First-principles data

Within transition-state theory on optB88-vdW//r2SCAN+rVV10, the reaction O-[C3H9Si]* + SiH2I2 → O-SiH2I* + [C3H9Si]I at a full inhibitor layer of (dimethylamino)trimethylsilane (bound by SiMe3(NMe2) + H* → SiC3H9* + C2H7N; 0.7 per nm²) on methylated amorphous SiO2 as a model for SiOCH, with 2.8 Si–CH3 nm⁻² and 1.4 OH nm⁻² (1.45 nm² cell, gas at 10 Pa) (remark: not checked against measurements; one patch of a glass that a learned potential made; the slab may have a lower form; with estimated vibrations) is found to have a common logarithm of the net per-site reaction rate in s⁻¹ at 250 °C, competition from other reactions ignored of -17.1, a common logarithm of the net per-site reaction rate in s⁻¹ at 400 °C, competition from other reactions ignored of -13.5 and a common logarithm of the net per-site reaction rate in s⁻¹ at 550 °C, competition from other reactions ignored of -11.2.